La3GaO6 in Cmc21 by r2SCAN → phononic thermal conductivity κ_ph parallel to the crystallographic a axis at room temperature from the BTE at the r2SCAN level 2.97 W/mK, phonon thermal conductivity along b at room temperature from r²SCAN Boltzmann transport calculations 2.54 W/mK, c-axis lattice thermal conductivity at room temperature from the Boltzmann transport equation with r2SCAN 4.17 W/mK, Λ_50 at room temperature (phonon BTE, r2SCAN) 44.3 nm, κ_L (avg., isotopically pure, 300 K, r2SCAN-BTE) 3.23 W/mK, four-phonon scattering fraction for heat-carrying modes at room temperature from the Boltzmann transport equation with r2SCAN 6.3 %
Ga2GeTe in I-42d by r2SCAN → phononic thermal conductivity κ_ph parallel to the crystallographic a axis at room temperature from the BTE at the r2SCAN level 10.10 W/mK, phonon thermal conductivity along b at room temperature from r²SCAN Boltzmann transport calculations 10.10 W/mK, c-axis lattice thermal conductivity at room temperature from the Boltzmann transport equation with r2SCAN 9.20 W/mK, Λ_50 at room temperature (phonon BTE, r2SCAN) 90.7 nm, κ_L (avg., isotopically pure, 300 K, r2SCAN-BTE) 10.09 W/mK, four-phonon scattering fraction for heat-carrying modes at room temperature from the Boltzmann transport equation with r2SCAN 10.0 %
spinel MgRh2O4 by r2SCAN → phononic thermal conductivity κ_ph parallel to the crystallographic a axis at room temperature from the BTE at the r2SCAN level 55.92 W/mK, phonon thermal conductivity along b at room temperature from r²SCAN Boltzmann transport calculations 55.92 W/mK, c-axis lattice thermal conductivity at room temperature from the Boltzmann transport equation with r2SCAN 55.92 W/mK, Λ_50 at room temperature (phonon BTE, r2SCAN) 206.0 nm, κ_L (avg., isotopically pure, 300 K, r2SCAN-BTE) 56.21 W/mK, four-phonon scattering fraction for heat-carrying modes at room temperature from the Boltzmann transport equation with r2SCAN 2.7 %
ZnInAlS4 in I-4 by r2SCAN+rVV10 → phononic thermal conductivity κ_ph parallel to the crystallographic a axis at room temperature from the BTE at the r2SCAN level 9.23 W/mK, phonon thermal conductivity along b at room temperature from r²SCAN Boltzmann transport calculations 9.23 W/mK, c-axis lattice thermal conductivity at room temperature from the Boltzmann transport equation with r2SCAN 10.43 W/mK, Λ_50 at room temperature (phonon BTE, r2SCAN) 139.6 nm, κ_L (avg., isotopically pure, 300 K, r2SCAN-BTE) 9.77 W/mK, four-phonon scattering fraction for heat-carrying modes at room temperature from the Boltzmann transport equation with r2SCAN 8.5 %
Cu2MgGeTe4 in I-42m by r2SCAN+rVV10 → phononic thermal conductivity κ_ph parallel to the crystallographic a axis at room temperature from the BTE at the r2SCAN level 6.68 W/mK, phonon thermal conductivity along b at room temperature from r²SCAN Boltzmann transport calculations 6.68 W/mK, c-axis lattice thermal conductivity at room temperature from the Boltzmann transport equation with r2SCAN 5.22 W/mK, Λ_50 at room temperature (phonon BTE, r2SCAN) 93.8 nm, κ_L (avg., isotopically pure, 300 K, r2SCAN-BTE) 6.31 W/mK, four-phonon scattering fraction for heat-carrying modes at room temperature from the Boltzmann transport equation with r2SCAN 18.0 %
Mg2HgZnS4 in I-42m by r2SCAN → phononic thermal conductivity κ_ph parallel to the crystallographic a axis at room temperature from the BTE at the r2SCAN level 4.29 W/mK, phonon thermal conductivity along b at room temperature from r²SCAN Boltzmann transport calculations 4.29 W/mK, c-axis lattice thermal conductivity at room temperature from the Boltzmann transport equation with r2SCAN 2.88 W/mK, Λ_50 at room temperature (phonon BTE, r2SCAN) 28.7 nm, κ_L (avg., isotopically pure, 300 K, r2SCAN-BTE) 3.90 W/mK, four-phonon scattering fraction for heat-carrying modes at room temperature from the Boltzmann transport equation with r2SCAN 26.0 %
zincblende ZnPo by r2SCAN+rVV10 → phononic thermal conductivity κ_ph parallel to the crystallographic a axis at room temperature from the BTE at the r2SCAN level 10.98 W/mK, phonon thermal conductivity along b at room temperature from r²SCAN Boltzmann transport calculations 10.98 W/mK, c-axis lattice thermal conductivity at room temperature from the Boltzmann transport equation with r2SCAN 10.98 W/mK, Λ_50 at room temperature (phonon BTE, r2SCAN) 246.0 nm, κ_L (avg., isotopically pure, 300 K, r2SCAN-BTE) 11.14 W/mK, four-phonon scattering fraction for heat-carrying modes at room temperature from the Boltzmann transport equation with r2SCAN 44.0 %
AgCuHgSnTe4 in I-4 by r2SCAN+rVV10 (remark: without scattering by electrons) → phononic thermal conductivity κ_ph parallel to the crystallographic a axis at room temperature from the BTE at the r2SCAN level 1.38 W/mK, phonon thermal conductivity along b at room temperature from r²SCAN Boltzmann transport calculations 1.38 W/mK, c-axis lattice thermal conductivity at room temperature from the Boltzmann transport equation with r2SCAN 1.31 W/mK, κ_L (avg., isotopically pure, 300 K, r2SCAN-BTE) 1.36 W/mK, maximum directional lattice thermal conductivity at room temperature from the Boltzmann transport equation with r2SCAN 1.38 W/mK